First-principles data

| compound | space group | method | result |
|---|---|---|---|
| MnO6PaSr2 | No. 139 | r²SCAN+U shifted to the HSE06 gap | refractive index extrapolated to infinite wavelength 2.02; ε_inf 4.08; index of refraction n for 589 nm light 2.07; zero-frequency electronic birefringence Δn(0) 0.079; birefringence Δn at 589 nm 0.098; V_d 27 |
| Cs2F6GeV | No. 225 | r²SCAN+U | electron DOS effective mass 1.9 m_0; 300 K effective density of conduction-band states N_C 6.8e+19 per cm³; separation between the lowest conduction band and the next one of the same spin 0.27 eV; opposite-spin CB edge relative to the overall CB minimum 0.23 eV; effective mass of holes 29 m_0; density of states effective mass of holes 27 m_0 |
| C8H4N8 | No. 4 | r²SCAN+rVV10 shifted to the HSE06 gap | direct-transition absorption onset at α = 1 × 10⁴ cm⁻¹ 3.92 eV; theoretical onset energy in excess of the band gap E_g 0.01 eV; direct-transition absorption onset at α = 10 × 10⁴ cm⁻¹ 3.94 eV; optical absorption coefficient for vertical transitions at a wavelength of 589 nm 0.00 per μm; ideal solar conversion efficiency of a 0.5 micron thick PV cell without phonon-assisted absorption 0.1 % |
| InMg2Ni3 | No. 194 | r2SCAN | Ni 3d PDOS at E_F (states/eV/Ni atom) 0.65; In 5s PDOS at E_F (states/eV/In atom) 0.15; In 5p PDOS at E_F (states/eV/In atom) 0.38 |
| Ga6MgY | No. 123 | r2SCAN | Re(ε) at 633 nm -31; imaginary part of the relative permittivity at 633 nm 32 |
| Ti2Rh5ZnB2 | P4/mbm | r2SCAN | Ti 3d PDOS at E_F (states/eV/Ti atom) 0.48; Rh 4d PDOS at E_F (states/eV/Rh atom) 0.23; Zn 3d PDOS at E_F (states/eV/Zn atom) 0.004; B 2p PDOS at E_F (states/eV/B atom) 0.074 |
| O5TaW | No. 15 | r²SCAN+U | shear modulus μ 106 GPa; Young modulus 275 GPa; negative ratio of transverse to axial strain 0.30; calculated density 8.67 g/cm3; bulk modulus under hydrostatic loading 216 GPa; universal elastic anisotropy index 2.8 |
| Cu3Ni2RhO6 | C2/m | r²SCAN+U | O 2p orbital occupancy per atom 5.0; mean energy of the filled oxygen 2p states measured from the Fermi level -4.25 eV |
| gamma-NOTa | - | r2SCAN | bulk modulus K 240 GPa |
| Ag6Se2S | P42/mnm | r²SCAN shifted to the HSE06 gap | theoretical onset energy in excess of the band gap E_g 0.42 eV; direct-transition absorption onset at α = 10 × 10⁴ cm⁻¹ 1.83 eV; optical absorption coefficient for vertical transitions at a wavelength of 589 nm 19 per μm; ideal solar conversion efficiency of a 0.5 micron thick PV cell without phonon-assisted absorption 19.4 % |
| FeInIrO6 | No. 163 | r²SCAN+U | energy above the ground-state hull 145 meV per atom; calculated density 7.57 g/cm3; energy of formation including the spin-orbit interaction -1.236 eV atom⁻¹ |
| B4MoV | No. 71 | r2SCAN | V 3d PDOS at E_F (states/eV/V atom) 1.21; Mo 4d PDOS at E_F (states/eV/Mo atom) 0.76; B 2p PDOS at E_F (states/eV/B atom) 0.11 |